Computed values

Within r²SCAN, CuGaSeS in Cc is found to have a splitting of the top two valence bands of 0.07 eV.
Within r²SCAN+rVV10, Cs4Na2BiP in P-6m2 is found to have a splitting of the top two valence bands of 0.00 eV.
Ta₃Se₂ in Aem2, No. 39 was studied in r²SCAN+rVV10, where its splitting of the top two valence bands equals 0.01 eV.
Within r²SCAN, AlGaLi₂O₄ in Pmn2₁, No. 31 is found to have a splitting of the top two valence bands of 0.03 eV.
Within r²SCAN+rVV10, In₂LaNaCl₆ in R3, No. 146 is found to have a splitting of the top two valence bands of 0.01 eV.
Within r²SCAN+rVV10, C₇H₆BrN₃O in P1̄, No. 2 is found to have a splitting of the top two valence bands of 0.00 eV.
Within r²SCAN+rVV10, C₃H₁₀Cd₂N₂Se₂ in Cmc2₁, No. 36 is found to have a splitting of the top two valence bands of 0.00 eV.
ScNaCl₄ in Pbcn, No. 60 was studied in r²SCAN+rVV10, where its splitting of the top two valence bands equals 0.00 eV.